SrYbMg4Bi4 [C2/m] / SevenNet-0 (machine-learned potential) / E_form -0.55 eV per atom